Relaxed structures from a DFT study of Si on As's site next to a vacancy of Ga in GaAs (F-43m)

They can include metastable forms and reference structures, such as a clean host or a free molecule. Learned potentials proposed many of the starting structures, and made any amorphous part.

A periodic cell (As107Ga107Si, charge -1, net moment 1 μB), relaxed in HSE06:
215
Lattice="0 0 -17.0037 17.0042 0 0 0 -17.0043 0" pbc="T T T"
Ga 5.645 -17.002 -16.994
Ga 11.355 -17.001 -17
Ga 2.751 -14.232 -16.97
Ga 8.5 -14.171 -16.999
Ga 16.999 -11.359 -17
Ga 5.642 -11.348 -16.998
Ga 2.821 -8.499 -16.995
Ga 8.497 -8.499 -17.001
Ga 14.17 -8.503 -16.999
Ga 5.647 -5.649 -16.991
Ga 11.345 -5.646 -16.999
Ga 17 -5.647 -16.994
Ga 8.496 -2.824 -16.995
Ga 14.219 -2.758 -16.983
Ga 2.782 -2.78 -16.931
As 1.299 -15.784 -15.715
As 15.753 -1.315 -15.696
As 7.075 -15.583 -15.583
As 12.79 -15.588 -15.606
As 4.214 -12.775 -15.586
As 9.925 -12.757 -15.585
As 15.589 -12.797 -15.605
As 1.406 -9.922 -15.585
As 7.074 -9.923 -15.582
As 12.757 -9.928 -15.585
As 4.241 -7.081 -15.578
As 9.922 -7.076 -15.582
As 15.582 -7.077 -15.583
As 7.08 -4.243 -15.578
As 12.771 -4.216 -15.586
As 9.918 -1.407 -15.585
As 1.403 -4.252 -15.545
As 4.252 -1.402 -15.542
Ga 2.788 -16.956 -14.188
Ga 8.499 -16.999 -14.169
Ga 0.039 -14.258 -14.249
Ga 5.651 -14.168 -14.167
Ga 11.361 -14.184 -14.189
Ga 14.185 -11.366 -14.19
Ga 2.822 -11.343 -14.166
Ga 8.503 -11.339 -14.172
Ga 5.661 -8.5 -14.166
Ga 11.339 -8.505 -14.173
Ga 16.998 -8.501 -14.169
Ga 2.825 -5.668 -14.154
Ga 8.499 -5.663 -14.166
Ga 14.168 -5.653 -14.169
Ga 5.667 -2.826 -14.154
Ga 11.339 -2.823 -14.167
Ga 16.967 -2.79 -14.183
Ga 14.244 -0.029 -14.238
As 9.925 -15.582 -12.76
As 15.592 -15.59 -12.768
As 1.404 -12.783 -12.78
As 12.754 -12.756 -12.757
As 7.079 -12.75 -12.753
As 9.915 -9.916 -12.752
As 15.581 -9.928 -12.761
As 12.749 -7.08 -12.754
As 12.778 -1.406 -12.777
As 4.241 -15.582 -12.745
As 4.241 -9.917 -12.749
As 1.408 -7.087 -12.742
As 7.078 -7.08 -12.747
As 4.246 -4.247 -12.741
As 9.916 -4.243 -12.749
As 15.581 -4.24 -12.747
As 1.42 -1.416 -12.749
As 7.085 -1.41 -12.742
Ga 11.35 -16.999 -11.351
Ga 16.999 -11.354 -11.353
Ga 5.658 -16.999 -11.332
Ga 2.826 -14.164 -11.336
Ga 8.502 -14.169 -11.341
Ga 14.176 -14.177 -11.349
Ga 5.662 -11.333 -11.334
Ga 11.336 -11.338 -11.341
Ga 2.825 -8.5 -11.328
Ga 8.497 -8.499 -11.333
Ga 14.168 -8.505 -11.342
Ga 5.66 -5.662 -11.327
Ga 11.332 -5.664 -11.334
Ga 16.998 -5.659 -11.333
Ga 2.824 -2.825 -11.33
Ga 8.499 -2.826 -11.328
Ga 14.163 -2.827 -11.335
Ga 17.002 0 -11.344
As 1.408 -15.582 -9.916
As 7.08 -15.58 -9.918
As 12.752 -15.581 -9.921
As 15.58 -12.753 -9.921
As 4.242 -12.745 -9.913
As 9.912 -12.747 -9.92
As 1.405 -9.921 -9.922
As 7.076 -9.912 -9.914
As 12.746 -9.914 -9.92
As 4.24 -7.078 -9.908
As 9.911 -7.078 -9.914
As 15.579 -7.082 -9.918
As 1.41 -4.246 -9.91
As 7.076 -4.242 -9.908
As 12.743 -4.245 -9.914
As 4.244 -1.411 -9.91
As 9.918 -1.407 -9.921
As 15.581 -1.41 -9.915
Ga 2.824 -16.997 -8.496
Ga 8.495 -16.994 -8.496
Ga 14.166 -16.996 -8.497
Ga 5.661 -14.165 -8.498
Ga 11.331 -14.166 -8.504
Ga 16.995 -14.168 -8.497
Ga 2.823 -11.326 -8.498
Ga 8.495 -11.331 -8.499
Ga 14.165 -11.332 -8.504
Ga 5.658 -8.495 -8.494
Ga 11.33 -8.497 -8.499
Ga 16.993 -8.498 -8.496
Ga 2.822 -5.659 -8.487
Ga 8.493 -5.66 -8.494
Ga 14.163 -5.664 -8.498
Ga 5.657 -2.824 -8.487
Ga 11.325 -2.825 -8.498
Ga 16.995 -2.826 -8.496
As 4.24 -15.577 -7.078
As 9.913 -15.579 -7.08
As 15.578 -15.58 -7.076
As 1.405 -12.739 -7.086
As 7.075 -12.744 -7.079
As 12.743 -12.744 -7.088
As 4.239 -9.907 -7.075
As 9.909 -9.911 -7.08
As 15.578 -9.915 -7.08
As 1.404 -7.072 -7.067
As 7.072 -7.074 -7.075
As 12.743 -7.078 -7.079
As 4.235 -4.237 -7.065
As 9.905 -4.241 -7.075
As 15.575 -4.242 -7.079
As 1.405 -1.407 -7.079
As 7.07 -1.406 -7.068
As 12.737 -1.407 -7.086
Ga 11.333 -16.992 -5.656
Ga 2.816 -14.156 -5.666
Ga 8.495 -14.163 -5.662
Ga 14.156 -14.158 -5.66
Ga 5.656 -11.328 -5.659
Ga 11.328 -11.33 -5.664
Ga 16.99 -11.337 -5.654
Ga 2.819 -8.494 -5.65
Ga 8.491 -8.493 -5.661
Ga 14.161 -8.497 -5.662
Ga 5.654 -5.657 -5.654
Ga 11.326 -5.658 -5.659
Ga 8.491 -2.822 -5.651
Ga 14.154 -2.819 -5.667
Ga 5.645 -16.99 -5.645
Ga 16.997 -16.999 -5.649
Ga 16.988 -5.646 -5.644
Ga 2.813 -2.814 -5.645
As 1.385 -15.54 -4.253
As 15.536 -1.386 -4.254
As 7.077 -15.578 -4.24
As 12.746 -15.577 -4.246
As 15.577 -12.752 -4.242
As 4.239 -12.745 -4.244
As 9.909 -12.743 -4.244
As 1.406 -9.919 -4.238
As 7.072 -9.907 -4.241
As 12.742 -9.911 -4.244
As 4.232 -7.066 -4.233
As 9.905 -7.075 -4.242
As 15.576 -7.079 -4.24
As 1.387 -4.204 -4.209
As 7.064 -4.235 -4.233
As 12.743 -4.242 -4.245
As 4.205 -1.389 -4.211
As 9.915 -1.408 -4.24
Ga 8.498 -16.995 -2.821
Ga 2.771 -16.92 -2.789
Ga 14.222 -16.898 -2.78
Ga 5.662 -14.154 -2.823
Ga 11.338 -14.159 -2.831
Ga 16.898 -14.229 -2.775
Ga 2.809 -11.352 -2.814
Ga 8.495 -11.325 -2.827
Ga 14.158 -11.341 -2.831
Ga 5.651 -8.493 -2.821
Ga 11.323 -8.498 -2.827
Ga 16.993 -8.5 -2.82
Ga 8.49 -5.655 -2.822
Ga 14.152 -5.665 -2.825
Ga 2.812 -5.64 -2.813
Ga 5.639 -2.815 -2.814
Ga 11.346 -2.812 -2.817
Ga 16.918 -2.767 -2.788
Si 1.498 -1.495 -1.498
As 4.249 -15.554 -1.4
As 9.922 -15.582 -1.41
As 1.388 -12.784 -1.42
As 12.78 -12.782 -1.406
As 7.083 -12.743 -1.407
As 4.234 -9.92 -1.41
As 9.92 -9.922 -1.406
As 15.581 -9.925 -1.41
As 1.405 -7.076 -1.407
As 7.07 -7.073 -1.405
As 12.742 -7.085 -1.408
As 15.554 -4.251 -1.403
As 4.212 -4.214 -1.387
As 9.917 -4.237 -1.411
As 7.075 -1.407 -1.407
As 12.776 -1.388 -1.426
As 15.789 -15.799 -1.277
Ga 14.272 -14.275 -0.093
Ga 11.354 -11.356 -0.005

A periodic cell (As107Ga107Si, charge -1, net moment 1 μB), relaxed in HSE06:
215
Lattice="0 0 -17.0037 17.0042 0 0 0 -17.0043 0" pbc="T T T"
Ga 0.002 -16.982 -16.981
Ga 5.67 -16.999 -17
Ga 11.344 -16.993 -16.996
Ga 2.829 -14.167 -16.992
Ga 8.511 -14.161 -16.994
Ga 14.191 -14.144 -16.969
Ga 0.003 -11.333 -16.976
Ga 5.651 -11.335 -16.986
Ga 11.363 -11.325 -16.977
Ga 2.818 -8.514 -16.984
Ga 14.165 -8.498 -16.993
Ga 16.998 -5.674 -16.998
Ga 14.172 -2.826 -17.001
As 1.412 -15.555 -15.553
As 7.087 -15.58 -15.583
As 12.762 -15.576 -15.578
As 4.221 -12.748 -15.559
As 9.934 -12.748 -15.576
As 1.395 -9.906 -15.554
As 7.091 -9.922 -15.59
As 12.789 -9.924 -15.552
As 4.248 -7.084 -15.589
As 9.917 -7.085 -15.59
As 15.584 -7.085 -15.584
As 7.084 -4.251 -15.59
As 1.413 -4.243 -15.595
As 12.751 -4.242 -15.589
As 4.251 -1.416 -15.589
As 9.92 -1.409 -15.586
As 15.588 -1.408 -15.581
As 15.596 -12.728 -15.539
Ga 2.833 -16.999 -14.169
Ga 8.511 -16.992 -14.165
Ga 14.184 -16.984 -14.157
Ga 5.659 -14.166 -14.165
Ga 8.509 -11.334 -14.163
Ga 5.671 -8.505 -14.18
Ga 11.347 -8.498 -14.175
Ga 2.825 -5.663 -14.178
Ga 8.503 -5.668 -14.171
Ga 14.164 -5.669 -14.176
Ga -0.001 -2.833 -14.166
Ga 5.67 -2.831 -14.169
Ga 11.339 -2.826 -14.168
Ga 0.04 -14.091 -14.083
Ga 11.371 -14.144 -14.149
Ga 2.761 -11.356 -14.107
Ga 14.281 -11.236 -14.059
Ga 16.905 -8.551 -14.108
As 4.248 -15.587 -12.752
As 9.934 -15.573 -12.752
As 7.083 -12.75 -12.751
As 4.257 -9.928 -12.779
As 9.931 -9.919 -12.752
As 1.393 -7.076 -12.795
As 7.085 -7.089 -12.756
As 12.757 -7.085 -12.756
As 4.248 -4.251 -12.757
As 15.586 -4.253 -12.754
As 9.921 -4.249 -12.754
As 1.416 -1.414 -12.752
As 7.088 -1.411 -12.754
As 12.76 -1.408 -12.752
As 15.598 -15.566 -12.742
As 12.801 -12.728 -12.744
As 1.314 -12.63 -12.565
As 15.802 -10.051 -12.539
Ga 2.797 -14.149 -11.37
Ga 14.233 -8.551 -11.435
Ga 2.776 -8.541 -11.414
Ga 0.006 -16.99 -11.33
Ga 5.666 -17.001 -11.335
Ga 11.36 -16.981 -11.334
Ga 8.507 -14.165 -11.335
Ga 14.259 -14.09 -11.295
Ga 5.653 -11.34 -11.332
Ga 11.364 -11.334 -11.333
Ga 8.506 -8.509 -11.339
Ga 0.001 -5.68 -11.335
Ga 5.653 -5.685 -11.344
Ga 11.342 -5.674 -11.342
Ga 2.833 -2.833 -11.337
Ga 8.504 -2.833 -11.34
Ga 14.174 -2.832 -11.337
As 15.778 -12.628 -10.023
As 1.425 -15.585 -9.911
As 7.093 -15.591 -9.92
As 12.788 -15.555 -9.924
As 4.259 -12.79 -9.926
As 9.927 -12.748 -9.922
As 7.082 -9.923 -9.923
As 12.787 -9.907 -9.941
As 4.212 -7.12 -9.941
As 9.924 -7.09 -9.922
As 15.545 -7.076 -9.943
As 1.413 -4.25 -9.923
As 7.078 -4.262 -9.924
As 12.745 -4.243 -9.923
As 4.252 -1.419 -9.918
As 9.927 -1.408 -9.923
As 15.588 -1.414 -9.92
Si 1.504 -9.831 -9.832
Ga 14.234 -11.357 -8.575
Ga 16.927 -8.54 -8.559
Ga 14.171 -16.998 -8.503
Ga 5.675 -14.18 -8.503
Ga 11.348 -14.167 -8.507
Ga 16.969 -14.148 -8.539
Ga 2.788 -11.403 -8.548
Ga 8.505 -11.338 -8.507
Ga 5.647 -8.516 -8.515
Ga 11.356 -8.514 -8.518
Ga 2.821 -5.685 -8.515
Ga 8.5 -5.679 -8.508
Ga 14.163 -5.663 -8.512
Ga -0.001 -2.833 -8.504
Ga 5.665 -2.842 -8.506
Ga 11.333 -2.832 -8.505
Ga 2.832 0 -8.504
Ga 8.507 -0.001 -8.503
As 4.253 -15.592 -7.083
As 9.924 -15.585 -7.087
As 15.588 -15.588 -7.088
As 1.41 -12.79 -7.077
As 7.088 -12.756 -7.087
As 12.781 -12.748 -7.115
As 4.22 -9.943 -7.116
As 9.926 -9.919 -7.094
As 15.561 -9.928 -7.079
As 1.395 -7.119 -7.124
As 7.072 -7.096 -7.096
As 12.751 -7.085 -7.089
As 4.243 -4.265 -7.093
As 9.913 -4.254 -7.089
As 15.583 -4.251 -7.088
As 1.418 -1.419 -7.084
As 7.084 -1.421 -7.088
As 12.751 -1.416 -7.085
Ga 0.001 -17.001 -5.671
Ga 11.34 -16.999 -5.666
Ga 2.833 -14.18 -5.661
Ga 8.507 -14.167 -5.667
Ga 14.175 -14.166 -5.677
Ga 0.004 -11.34 -5.683
Ga 5.655 -11.342 -5.681
Ga 11.354 -11.335 -5.685
Ga 2.821 -8.516 -5.689
Ga 8.499 -8.508 -5.676
Ga 14.16 -8.505 -5.665
Ga 5.663 -5.676 -5.673
Ga 11.334 -5.671 -5.672
Ga 16.996 -5.685 -5.684
Ga 2.831 -2.842 -5.671
Ga 8.501 -2.836 -5.67
Ga 14.171 -2.831 -5.666
Ga 5.668 -0.002 -5.668
As 9.93 -12.751 -4.254
As 15.589 -12.75 -4.253
As 1.413 -9.923 -4.254
As 7.078 -9.925 -4.258
As 4.241 -7.096 -4.264
As 9.913 -7.088 -4.256
As 15.584 -7.09 -4.251
As 1.412 -4.262 -4.258
As 7.08 -4.254 -4.256
As 12.751 -4.251 -4.253
As 4.248 -1.421 -4.252
As 9.918 -1.415 -4.252
As 1.416 -15.591 -4.243
As 7.086 -15.587 -4.25
As 12.757 -15.58 -4.249
As 4.249 -12.756 -4.249
As 12.75 -9.922 -4.245
As 15.587 -1.411 -4.248
Ga 8.505 -17 -2.831
Ga 14.176 -16.992 -2.826
Ga 0.001 -14.165 -2.829
Ga 5.669 -14.167 -2.83
Ga 11.346 -14.161 -2.825
Ga 2.83 -11.338 -2.831
Ga 8.505 -11.333 -2.831
Ga 14.178 -11.334 -2.828
Ga 5.66 -8.508 -2.838
Ga 11.331 -8.503 -2.833
Ga 17.001 -8.509 -2.83
Ga 2.828 -5.679 -2.837
Ga 8.5 -5.669 -2.837
Ga 14.169 -5.668 -2.833
Ga 5.666 -2.836 -2.835
Ga 11.338 -2.83 -2.833
Ga 17 -2.833 -2.832
Ga 2.833 -0.001 -2.83
As 4.249 -15.585 -1.413
As 9.922 -15.581 -1.414
As 15.588 -15.573 -1.402
As 7.082 -12.751 -1.406
As 1.414 -12.748 -1.409
As 12.764 -12.748 -1.403
As 4.243 -9.919 -1.411
As 9.928 -9.924 -1.408
As 15.588 -9.919 -1.406
As 1.414 -7.09 -1.413
As 7.081 -7.088 -1.423
As 12.75 -7.085 -1.419
As 4.247 -4.254 -1.423
As 9.917 -4.249 -1.42
As 15.586 -4.249 -1.415
As 1.413 -1.408 -1.409
As 7.084 -1.415 -1.418
As 12.754 -1.409 -1.416
Ga 8.504 -8.503 -0.005
Ga 5.664 -5.67 -0.002
Ga 11.336 -5.666 0
Ga 2.832 -2.832 -0.004
Ga 8.503 -2.83 0.001

A periodic cell (As107Ga107Si, charge -2), relaxed in HSE06:
215
Lattice="0 0 -17.0037 17.0042 0 0 0 -17.0043 0" pbc="T T T"
Ga 0.011 -16.975 -16.975
Ga 11.35 -16.991 -16.99
Ga 2.837 -14.174 -16.997
Ga 8.515 -14.164 -16.994
Ga 14.201 -14.139 -16.961
Ga 0.009 -11.329 -16.971
Ga 5.666 -11.341 -17.002
Ga 11.363 -11.325 -16.977
Ga 2.816 -8.52 -16.984
Ga 14.167 -8.5 -16.993
Ga 11.339 -5.665 -17.001
Ga 16.999 -5.674 -16.998
Ga 14.177 -2.821 -16.992
As 7.093 -15.586 -15.586
As 12.768 -15.572 -15.573
As 4.252 -12.754 -15.592
As 9.937 -12.75 -15.574
As 1.417 -9.919 -15.552
As 7.094 -9.922 -15.595
As 12.789 -9.926 -15.551
As 4.249 -7.086 -15.591
As 9.919 -7.085 -15.59
As 15.589 -7.09 -15.585
As 7.084 -4.251 -15.591
As 1.414 -4.243 -15.594
As 12.756 -4.243 -15.584
As 4.25 -1.418 -15.591
As 9.925 -1.411 -15.585
As 15.591 -1.397 -15.572
As 1.411 -15.546 -15.548
As 15.609 -12.728 -15.531
Ga 2.836 -16.993 -14.174
Ga 8.515 -16.994 -14.164
Ga 5.662 -14.173 -14.173
Ga 8.508 -11.335 -14.163
Ga 5.672 -8.51 -14.179
Ga 11.347 -8.5 -14.173
Ga 2.824 -5.668 -14.177
Ga 8.506 -5.665 -14.17
Ga 14.169 -5.677 -14.172
Ga 0.001 -2.829 -14.162
Ga 5.669 -2.832 -14.17
Ga 11.349 -2.821 -14.163
Ga 14.203 -16.958 -14.138
Ga 11.379 -14.139 -14.139
Ga 0.092 -14.047 -14.052
Ga 2.785 -11.423 -14.125
Ga 14.283 -11.241 -14.057
Ga 16.914 -8.566 -14.116
As 4.249 -15.586 -12.753
As 9.936 -15.573 -12.75
As 7.081 -12.753 -12.754
As 4.258 -9.94 -12.801
As 9.93 -9.921 -12.75
As 1.394 -7.083 -12.799
As 7.087 -7.088 -12.759
As 12.755 -7.09 -12.751
As 4.246 -4.251 -12.758
As 15.587 -4.255 -12.753
As 9.925 -4.246 -12.754
As 1.415 -1.405 -12.751
As 7.089 -1.413 -12.755
As 15.613 -15.526 -12.728
As 12.809 -12.728 -12.731
As 12.768 -1.397 -12.749
As 1.317 -12.536 -12.548
As 15.796 -10.041 -12.544
Ga 2.779 -14.115 -11.425
Ga 2.764 -8.576 -11.425
Ga 14.225 -8.566 -11.426
Ga 0.008 -16.969 -11.328
Ga 5.663 -16.999 -11.342
Ga 11.365 -16.975 -11.326
Ga 8.507 -14.163 -11.335
Ga 5.647 -11.337 -11.337
Ga 11.369 -11.329 -11.327
Ga 8.506 -8.508 -11.34
Ga -0.001 -5.691 -11.337
Ga 5.645 -5.692 -11.345
Ga 11.342 -5.674 -11.341
Ga 2.828 -2.831 -11.34
Ga 8.502 -2.834 -11.339
Ga 14.178 -2.829 -11.335
Ga 14.288 -14.048 -11.244
As 15.791 -12.536 -10.019
As 4.2 -7.136 -9.954
As 7.091 -15.593 -9.923
As 1.415 -15.545 -9.922
As 12.792 -15.546 -9.925
As 4.254 -12.794 -9.939
As 9.928 -12.75 -9.921
Si 1.464 -9.877 -9.872
As 7.082 -9.924 -9.926
As 12.789 -9.919 -9.919
As 9.923 -7.09 -9.92
As 15.542 -7.083 -9.942
As 1.41 -4.253 -9.927
As 7.071 -4.263 -9.927
As 12.747 -4.243 -9.923
As 4.244 -1.412 -9.921
As 9.926 -1.409 -9.924
As 15.59 -1.405 -9.921
Ga 16.916 -14.115 -8.557
Ga 2.774 -11.412 -8.563
Ga 14.215 -11.423 -8.551
Ga 16.915 -8.576 -8.572
Ga 2.813 -16.98 -8.523
Ga 14.167 -16.994 -8.5
Ga 5.668 -14.175 -8.512
Ga 11.343 -14.174 -8.499
Ga 8.505 -11.339 -8.507
Ga 5.639 -8.521 -8.521
Ga 11.356 -8.52 -8.52
Ga 2.813 -5.699 -8.524
Ga 8.494 -5.68 -8.51
Ga 14.163 -5.668 -8.512
Ga 5.654 -2.842 -8.512
Ga 11.331 -2.833 -8.504
Ga 17 -2.831 -8.508
Ga 8.501 -0.005 -8.505
As 4.248 -15.589 -7.088
As 9.916 -15.592 -7.085
As 15.587 -15.586 -7.087
As 1.397 -12.794 -7.082
As 7.085 -12.757 -7.089
As 12.748 -12.754 -7.084
As 4.21 -9.951 -7.127
As 9.922 -9.919 -7.09
As 15.539 -9.94 -7.078
As 1.382 -7.136 -7.136
As 7.066 -7.099 -7.1
As 12.749 -7.086 -7.087
As 4.234 -4.272 -7.102
As 9.91 -4.257 -7.09
As 15.582 -4.251 -7.09
As 1.415 -1.412 -7.092
As 7.077 -1.426 -7.091
As 12.749 -1.418 -7.086
Ga 16.998 -16.999 -5.674
Ga 2.824 -14.176 -5.668
Ga 8.503 -14.17 -5.667
Ga 14.167 -14.173 -5.674
Ga -0.001 -11.337 -5.689
Ga 5.649 -11.342 -5.687
Ga 11.338 -11.341 -5.671
Ga 2.815 -8.521 -5.697
Ga 8.494 -8.51 -5.679
Ga 14.161 -8.51 -5.664
Ga 5.658 -5.677 -5.679
Ga 11.333 -5.673 -5.673
Ga 16.996 -5.692 -5.692
Ga 2.825 -2.842 -5.683
Ga 8.497 -2.838 -5.672
Ga 14.17 -2.832 -5.667
Ga 5.661 -0.002 -5.675
Ga 11.337 0.002 -5.665
As 7.083 -15.591 -4.253
As 4.247 -12.757 -4.252
As 15.586 -12.753 -4.255
As 1.41 -9.924 -4.254
As 7.075 -9.926 -4.261
As 4.237 -7.099 -4.271
As 9.911 -7.089 -4.257
As 1.409 -4.263 -4.265
As 7.078 -4.257 -4.259
As 12.749 -4.251 -4.252
As 4.245 -1.426 -4.259
As 9.916 -1.419 -4.251
As 1.414 -15.593 -4.245
As 12.754 -15.586 -4.243
As 9.921 -12.755 -4.246
As 12.745 -9.922 -4.242
As 15.582 -7.088 -4.25
As 15.586 -1.413 -4.247
Ga 8.504 -17.002 -2.832
Ga 14.176 -16.994 -2.821
Ga 0.001 -14.163 -2.83
Ga 5.669 -14.17 -2.833
Ga 11.346 -14.164 -2.821
Ga 2.829 -11.339 -2.832
Ga 8.503 -11.336 -2.834
Ga 14.177 -11.335 -2.828
Ga 5.657 -8.51 -2.842
Ga 11.331 -8.503 -2.832
Ga 17.001 -8.508 -2.83
Ga 2.826 -5.68 -2.843
Ga 8.498 -5.671 -2.838
Ga 14.17 -5.666 -2.831
Ga 5.664 -2.838 -2.839
Ga 11.338 -2.831 -2.831
Ga 17.001 -2.835 -2.834
Ga 2.831 -0.005 -2.835
As 4.251 -15.592 -1.421
As 9.925 -15.585 -1.412
As 15.59 -15.573 -1.4
As 1.415 -12.75 -1.408
As 7.09 -12.755 -1.415
As 12.766 -12.75 -1.4
As 4.246 -9.919 -1.415
As 9.927 -9.924 -1.41
As 15.59 -9.921 -1.407
As 1.416 -7.09 -1.414
As 7.08 -7.089 -1.426
As 12.75 -7.085 -1.418
As 4.246 -4.257 -1.426
As 9.917 -4.251 -1.419
As 15.586 -4.246 -1.412
As 1.412 -1.409 -1.41
As 7.085 -1.419 -1.42
As 12.755 -1.411 -1.411
Ga 8.505 -8.503 -0.005
Ga 5.663 -5.673 -0.003
Ga 2.832 -2.833 -0.005
Ga 8.505 -2.831 0.002
Ga 5.671 0.002 0.001
